Computed values

| Formula | System | Functional | Remark | H–C stretching force constant for the nearest C atom [eV/Å²] | H–Si stretching force constant for the nearest Si atom [eV/Å²] | Bond-stretching force constant between hydrogen and its 2nd closest carbon atom [eV/Å²] | k_stretch(H–Si) for the 2nd–3rd closest Si atoms to H [eV/Å²] | Spring constant for stretching between hydrogen and the 3rd to 4th closest carbon atoms [eV/Å²] |
|---|---|---|---|---|---|---|---|---|
| 4H-SiC | interstitial H atom (H_i), 4H structure, net charge +1 | HSE06 | rough, as an atom is too loosely held to be harmonic | 24.7 | 5.5 | 0.2 | 3.0 | -0.1 |